HSE predicts that NiGe(001)/Ge(001) junction with Pt replacing Ni at the interface (areal density 1.03 × 10¹⁴ cm⁻²) (remark: the contact is strongly strained; an idealized interface; the same calculation in r2SCAN failed its lab check) has an E_seg (relative to bulk NiGe) of -0.17 eV.